Simulation summary

| compound | case | theory | remark | result |
|---|---|---|---|---|
| gaseous SiCpF | name: (cyclopentadienyl)fluorosilicon | binary-encounter-Bethe (BEB) theory on G0W0 levels//ωB97X-D3(BJ) | not checked against measurements | electron-impact total ionization cross section (TICS) at 10 eV 0.270 Å²; electron-impact total ionization cross section (TICS) at 12 eV 1.26 Å²; electron-impact total ionization cross section (TICS) at 15 eV 2.85 Å²; electron-impact total ionization cross section (TICS) at 20 eV 6.17 Å²; electron-impact total ionization cross section (TICS) at 30 eV 11.1 Å²; electron-impact total ionization cross section (TICS) at 50 eV 15.2 Å² |
| gaseous RuH(CO)2 | name: dicarbonylhydridoruthenium | binary-encounter-Bethe (BEB) theory on Hartree-Fock orbitals with an ωB97M-V threshold | not checked against measurements | electron-impact total ionization cross section (TICS) at 10 eV 0.411 Å²; electron-impact total ionization cross section (TICS) at 12 eV 1.12 Å² |
| gaseous TaCl4(NEt2) | name: tetrachloro(diethylamido)tantalum | binary-encounter-Bethe (BEB) theory on G0W0 levels//ωB97X-D3(BJ) | not checked against measurements | electron-impact total ionization cross section (TICS) at 10 eV 0.00709 Å²; electron-impact total ionization cross section (TICS) at 12 eV 0.739 Å²; electron-impact total ionization cross section (TICS) at 15 eV 4.44 Å²; electron-impact total ionization cross section (TICS) at 20 eV 12.1 Å²; electron-impact total ionization cross section (TICS) at 30 eV 22.5 Å²; electron-impact total ionization cross section (TICS) at 50 eV 30.6 Å² |
| gaseous AlMe2(NH2) | name: amidodimethylaluminium | binary-encounter-Bethe (BEB) theory on Hartree-Fock orbitals with an ωB97M-V threshold | not checked against measurements | electron-impact total ionization cross section (TICS) at 10 eV 0.0425 Å²; electron-impact total ionization cross section (TICS) at 12 eV 0.484 Å²; electron-impact total ionization cross section (TICS) at 15 eV 1.61 Å² |
| gaseous TiH3 | name: titanium trihydride | binary-encounter-Bethe (BEB) theory on Hartree-Fock orbitals with an ωB97M-V threshold | not checked against measurements | electron-impact total ionization cross section (TICS) at 10 eV 0.0984 Å²; electron-impact total ionization cross section (TICS) at 12 eV 0.405 Å²; electron-impact total ionization cross section (TICS) at 15 eV 1.43 Å²; electron-impact total ionization cross section (TICS) at 20 eV 2.88 Å²; electron-impact total ionization cross section (TICS) at 30 eV 4.46 Å²; electron-impact total ionization cross section (TICS) at 50 eV 5.34 Å² |
| gaseous P(NH2)(OtBu)2 | name: aminobis(tert-butoxy)phosphine | binary-encounter-Bethe (BEB) theory on Hartree-Fock orbitals with an ωB97M-V threshold | not checked against measurements | electron-impact total ionization cross section (TICS) at 10 eV 0.322 Å²; electron-impact total ionization cross section (TICS) at 12 eV 0.771 Å²; electron-impact total ionization cross section (TICS) at 15 eV 2.68 Å²; electron-impact total ionization cross section (TICS) at 20 eV 8.58 Å²; electron-impact total ionization cross section (TICS) at 30 eV 18.1 Å²; electron-impact total ionization cross section (TICS) at 50 eV 26.6 Å² |
| gaseous FeCl2(CO)3 | name: tricarbonyldichloroiron | binary-encounter-Bethe (BEB) theory on G0W0 levels//ωB97X-D3(BJ) | not checked against measurements; a ground state's spin is unsure | electron-impact total ionization cross section (TICS) at 10 eV 0.0215 Å²; electron-impact total ionization cross section (TICS) at 12 eV 0.673 Å²; electron-impact total ionization cross section (TICS) at 15 eV 2.59 Å²; electron-impact total ionization cross section (TICS) at 20 eV 5.99 Å²; electron-impact total ionization cross section (TICS) at 30 eV 11.8 Å²; electron-impact total ionization cross section (TICS) at 50 eV 17.1 Å² |
| gaseous Fe(C2Me2)(CO)3 | name: (2-butyne)tricarbonyliron | binary-encounter-Bethe (BEB) theory on G0W0 levels//ωB97X-D3(BJ) | not checked against measurements | electron-impact total ionization cross section (TICS) at 10 eV 0.433 Å²; electron-impact total ionization cross section (TICS) at 12 eV 1.31 Å²; electron-impact total ionization cross section (TICS) at 15 eV 2.63 Å²; electron-impact total ionization cross section (TICS) at 20 eV 6.98 Å²; electron-impact total ionization cross section (TICS) at 30 eV 14.1 Å²; electron-impact total ionization cross section (TICS) at 50 eV 20.7 Å² |
| gaseous CHBrI2 | name: bromodiiodomethane | binary-encounter-Bethe (BEB) theory on G0W0 levels//ωB97X-D3(BJ) | not checked against measurements | electron-impact total ionization cross section (TICS) at 10 eV 0.120 Å²; electron-impact total ionization cross section (TICS) at 12 eV 1.87 Å²; electron-impact total ionization cross section (TICS) at 15 eV 4.97 Å²; electron-impact total ionization cross section (TICS) at 20 eV 9.36 Å²; electron-impact total ionization cross section (TICS) at 30 eV 14.5 Å²; electron-impact total ionization cross section (TICS) at 50 eV 17.5 Å² |
| gaseous RuCl | name: ruthenium monochloride | binary-encounter-Bethe (BEB) theory on G0W0 levels//ωB97X-D3(BJ) | not checked against measurements | electron-impact total ionization cross section (TICS) at 10 eV 0.421 Å²; electron-impact total ionization cross section (TICS) at 12 eV 1.46 Å²; electron-impact total ionization cross section (TICS) at 15 eV 3.41 Å²; electron-impact total ionization cross section (TICS) at 20 eV 5.91 Å²; electron-impact total ionization cross section (TICS) at 30 eV 8.81 Å²; electron-impact total ionization cross section (TICS) at 50 eV 10.8 Å² |
| gaseous Sn(OH)3 | name: trihydroxotin | binary-encounter-Bethe (BEB) theory on G0W0 levels//ωB97X-D3(BJ) | not checked against measurements | electron-impact total ionization cross section (TICS) at 10 eV 0.0491 Å²; electron-impact total ionization cross section (TICS) at 12 eV 0.234 Å²; electron-impact total ionization cross section (TICS) at 15 eV 1.28 Å²; electron-impact total ionization cross section (TICS) at 20 eV 3.32 Å²; electron-impact total ionization cross section (TICS) at 30 eV 6.30 Å²; electron-impact total ionization cross section (TICS) at 50 eV 9.00 Å² |
| gaseous SiCpF3 | name: (cyclopentadienyl)trifluorosilane | binary-encounter-Bethe (BEB) theory on G0W0 levels//ωB97X-D3(BJ) | not checked against measurements | electron-impact total ionization cross section (TICS) at 10 eV 0.147 Å²; electron-impact total ionization cross section (TICS) at 12 eV 0.602 Å²; electron-impact total ionization cross section (TICS) at 15 eV 1.68 Å²; electron-impact total ionization cross section (TICS) at 20 eV 4.64 Å²; electron-impact total ionization cross section (TICS) at 30 eV 10.1 Å²; electron-impact total ionization cross section (TICS) at 50 eV 15.1 Å² |
| gaseous GaCl(NEt2) | name: chloro(diethylamido)gallium | binary-encounter-Bethe (BEB) theory on G0W0 levels//ωB97X-D3(BJ) | not checked against measurements | electron-impact total ionization cross section (TICS) at 10 eV 0.389 Å²; electron-impact total ionization cross section (TICS) at 12 eV 1.06 Å²; electron-impact total ionization cross section (TICS) at 15 eV 3.35 Å²; electron-impact total ionization cross section (TICS) at 20 eV 8.04 Å²; electron-impact total ionization cross section (TICS) at 30 eV 14.6 Å²; electron-impact total ionization cross section (TICS) at 50 eV 19.8 Å² |
| gaseous MnEt(CO)5 | name: pentacarbonyl(ethyl)manganese | binary-encounter-Bethe (BEB) theory on G0W0 levels//ωB97X-D3(BJ) | not checked against measurements | electron-impact total ionization cross section (TICS) at 10 eV 0.404 Å²; electron-impact total ionization cross section (TICS) at 12 eV 1.09 Å²; electron-impact total ionization cross section (TICS) at 15 eV 2.53 Å²; electron-impact total ionization cross section (TICS) at 20 eV 6.94 Å²; electron-impact total ionization cross section (TICS) at 30 eV 14.8 Å²; electron-impact total ionization cross section (TICS) at 50 eV 22.1 Å² |
| gaseous MoF3(NH2) | name: amidotrifluoromolybdenum | binary-encounter-Bethe (BEB) theory on G0W0 levels//ωB97X-D3(BJ) | not checked against measurements | electron-impact total ionization cross section (TICS) at 10 eV 0.0806 Å²; electron-impact total ionization cross section (TICS) at 12 eV 0.315 Å²; electron-impact total ionization cross section (TICS) at 15 eV 0.859 Å²; electron-impact total ionization cross section (TICS) at 20 eV 2.87 Å²; electron-impact total ionization cross section (TICS) at 30 eV 6.16 Å²; electron-impact total ionization cross section (TICS) at 50 eV 9.37 Å² |
| gaseous InCl2 | name: indium dichloride | binary-encounter-Bethe (BEB) theory on G0W0 levels//ωB97X-D3(BJ) | not checked against measurements | electron-impact total ionization cross section (TICS) at 10 eV 0.0701 Å²; electron-impact total ionization cross section (TICS) at 12 eV 0.363 Å²; electron-impact total ionization cross section (TICS) at 15 eV 2.14 Å²; electron-impact total ionization cross section (TICS) at 20 eV 4.87 Å²; electron-impact total ionization cross section (TICS) at 30 eV 8.16 Å²; electron-impact total ionization cross section (TICS) at 50 eV 10.8 Å² |
| gaseous RuH4 | name: ruthenium tetrahydride | binary-encounter-Bethe (BEB) theory on G0W0 levels//ωB97X-D3(BJ) | not checked against measurements | electron-impact total ionization cross section (TICS) at 10 eV 0.276 Å²; electron-impact total ionization cross section (TICS) at 12 eV 0.881 Å²; electron-impact total ionization cross section (TICS) at 15 eV 2.45 Å²; electron-impact total ionization cross section (TICS) at 20 eV 4.64 Å²; electron-impact total ionization cross section (TICS) at 30 eV 7.15 Å²; electron-impact total ionization cross section (TICS) at 50 eV 8.78 Å² |
| gaseous FeH(CO)4 | name: tetracarbonylhydridoiron | binary-encounter-Bethe (BEB) theory on Hartree-Fock orbitals with an ωB97M-V threshold | not checked against measurements; its ionization threshold is unsure | electron-impact total ionization cross section (TICS) at 10 eV 0.149 Å²; electron-impact total ionization cross section (TICS) at 12 eV 0.409 Å²; electron-impact total ionization cross section (TICS) at 15 eV 0.977 Å² |
| gaseous FeCl2(CO)4 | name: tetracarbonyldichloroiron | binary-encounter-Bethe (BEB) theory on G0W0 levels//ωB97X-D3(BJ) | not checked against measurements | electron-impact total ionization cross section (TICS) at 10 eV 0.0783 Å²; electron-impact total ionization cross section (TICS) at 12 eV 0.922 Å²; electron-impact total ionization cross section (TICS) at 15 eV 3.00 Å²; electron-impact total ionization cross section (TICS) at 20 eV 6.65 Å²; electron-impact total ionization cross section (TICS) at 30 eV 13.4 Å²; electron-impact total ionization cross section (TICS) at 50 eV 19.6 Å² |
| gaseous As(OH)(OiPr)2 | name: hydroxydiisopropoxyarsine | binary-encounter-Bethe (BEB) theory on G0W0 levels//ωB97X-D3(BJ) | not checked against measurements | electron-impact total ionization cross section (TICS) at 10 eV 0.00709 Å²; electron-impact total ionization cross section (TICS) at 12 eV 0.505 Å²; electron-impact total ionization cross section (TICS) at 15 eV 2.70 Å²; electron-impact total ionization cross section (TICS) at 20 eV 8.30 Å²; electron-impact total ionization cross section (TICS) at 30 eV 16.8 Å²; electron-impact total ionization cross section (TICS) at 50 eV 24.2 Å² |
| gaseous YMe3 | name: trimethylyttrium | binary-encounter-Bethe (BEB) theory on G0W0 levels//ωB97X-D3(BJ) | not checked against measurements | electron-impact total ionization cross section (TICS) at 10 eV 0.637 Å²; electron-impact total ionization cross section (TICS) at 12 eV 1.76 Å²; electron-impact total ionization cross section (TICS) at 15 eV 4.13 Å²; electron-impact total ionization cross section (TICS) at 20 eV 7.95 Å²; electron-impact total ionization cross section (TICS) at 30 eV 12.7 Å²; electron-impact total ionization cross section (TICS) at 50 eV 16.0 Å² |